Computed values

formula; symmetry; case; method; remark; result
a-InGaZnO4 with OH coverage of 6.9 nm⁻²; -; "surface O atom (bonded to H and Ga, and to Ti of the adsorbate; donating an H bond to O; 1.4 Å below the adsorbate-free surface's top heavy atom) beside the adsorbed product of the step O-Ti(OiPr)3* + H2O → O-Ti(OH)(OiPr)2* + iPrOH (earlier: Ti(OiPr)4 binds at O-H and loses OiPr as iPrOH), surface coverage 0.86 nm⁻²"; PBEsol ΔSCF on r2SCAN+rVV10 geometries; "its lab check passed, but had no case like this; one small patch, and a learned potential made the glass; the surface is metastable, as it has a lower form; the product may have lower forms"; "O 1s core ionization energy (relative to the vacuum level of the surface with no adsorbate, calibrated using one experimental peak) 536.09 eV; ΔE_B(O 1s) relative to the substrate line 1.45 eV"
single Re atom on freestanding 1H-MoSe2 monolayer with one Se vacancy in the top Se layer; -; adsorption geometry, approach from the underside; r2SCAN+rVV10; this method missed its lab check; atom height above the monolayer mid-plane -3.33 Å
CH3CH2I* → CH2CH2I* + H* step on the (111) facet of Ir precovered with 1.9 hfac per nm²; -; 1.61 nm² cell, hfac: hexafluoroacetylacetonate; optB88-vdW//rev-vdW-DF2; "the same calculation in rev-vdW-DF2 missed its lab check on clean surfaces' barriers; any barrier to entering the layer is left out"; transition-state level on the energy profile, with the gas-phase reactant as zero -0.47 eV
Aurivillius-phase SrBi2Ta2O9; Cmc21; Ga on Sr's site; DD-RSH-CAM; this method missed its lab check; "(+1/-1) charge transition level above the VBM 3.51 eV; (+1/-1) charge transition level below the CBM 0.92 eV"
uncovered GaAs (110) crystal face; -; "etch step *AsH2 + *AsH → *As + AsH3(g) (AsH3 forming from AsH2 and a neighbouring AsH; once the site has reacted with 3 HF), 1.35 nm² supercell"; rev-vdW-DF2//r2SCAN+rVV10; "not checked against measurements; a higher saddle may lie on the way; the initial surface may have a lower form; the product's form varies between like surfaces; the reference surface relaxed to a lower form; the saddle covers only a later part of the step; the saddle covers only part of the step"; transition-state energy relative to the adsorbed products 1.13 eV
diffusion of the interstitial H along the coincidence interface of NiAl(110) with O-terminated α-quartz SiO2(0001); -; matched at 15:8 surface cells, rotated by 30°, SiO2 strained by 2.9% and 0.8%; RPBE; "the same calculation in r2SCAN missed its lab check; an idealized interface; some host atoms leave their sites in the lowest form"; energy change on moving the defect from bulk NiAl to the boundary (negative if energetically favourable) -1.36 eV
hexagonal aluminum nitride (AlN); P63mc; Ge substituting for Al at an undissociated basal screw dislocation, Burgers vector 1/3⟨11-20⟩, line along ⟨11-20⟩, core structure: shuffle set, in the middle of a six-membered ring, one defect per 12.4 Å of line; HSE06 on r2SCAN geometries; the same calculation in r2SCAN missed its lab check in Si; "dislocation binding energy of the defect with charge +1, positive if attractive 0.12 eV; dislocation binding energy of the defect with charge -1, positive if attractive 2.12 eV"
gaseous Pt(NH2)(acac); -; name: (acetylacetonato)(amido)platinum; ωB97M-V without VV10//ωB97X-D3(BJ); -; dipole moment 1.79 D